F6 K2 Ti1 (101̄0) surface [P3̄m1], film 15.1 angstroms in thickness by PBE => surface energy σ 0.17 J/m²
Al1 Bi2 In1 (112̄0) surface [R3̄m], film 8.5 angstroms in thickness by PBE => surface energy σ 0.33 J/m²
Mg1 O2 Zn1 (112̄0) surface [R3m], film 4.9 angstroms in thickness by r2SCAN => surface energy σ 1.38 J/m²
C2 Mo1 Ti1 (112̄0) surface [R3̄m], film 4.5 angstroms in thickness by SevenNet-0 (machine-learned potential) => surface energy σ 2.99 J/m²
C3 Hf1 Ta2 (101̄0) surface [P3̄m1], film 8.3 angstroms in thickness by PET-OMat-S (machine-learned potential) => surface energy σ 3.45 J/m²
rock-salt TiC (001) surface [Fm3̄m], film 12.9 angstroms in thickness by vdW-DF-C09 (remark: doubtful: it includes the strain energy of another functional's geometry) => surface energy σ 2.23 J/m² [measured: TiC (Fm-3m): mean surface energy 1.19 J/m² (face)]
N2 Sn1 Zn1 (112̄0) surface [P6̄m2], film 7.3 angstroms in thickness by PET-OMat-S (machine-learned potential) => surface energy σ 0.93 J/m²
Al2 Co1 Ni2 Ti1 (010) surface [Amm2], film 8.1 angstroms in thickness by PBEsol => surface energy σ 2.00 J/m²
wurtzite GaAs [P63mc], (11-20) surface, 8.1 Å film by PBE => surface energy σ 0.47 J/m² [measured: GaAs (F-43m): surface energy 0.76 J/m² ((110) face, fracture surface energy)]
rock-salt NbC [Fm-3m], (001) surface, 4.4 Å film by PBE (remark: doubtful: it includes the strain energy of another functional's geometry) => surface energy σ 1.52 J/m² [measured: NbC (Fm-3m): mean surface energy 2.35 J/m²]
zinc-blende BAs (110) surface, film 10.1 angstroms in thickness by PBEsol => surface energy σ 1.69 J/m²
AlBAs2 [R3m], (11-20) surface, 12.8 Å film by PET-OMAD-S (machine-learned potential) => surface energy σ 0.55 J/m²
Fe1 Mn1 (101) surface [P4/mmm], film 15.8 angstroms in thickness by PBEsol (remark: doubtful) => surface energy σ 2.98 J/m²
Al1 Zr3 (111) surface [Pm3̄m], film 10.1 angstroms in thickness by PBE => surface energy σ 1.70 J/m²
Fe2CoNi3 [C2], (100) surface, 8.1 Å film by PET-OMat-S (machine-learned potential) => surface energy σ 2.06 J/m²
AgCuAs2S2 [Pmn21], (100) surface, 3.9 Å film by PET-OMAD-S (machine-learned potential) => surface energy σ 0.33 J/m²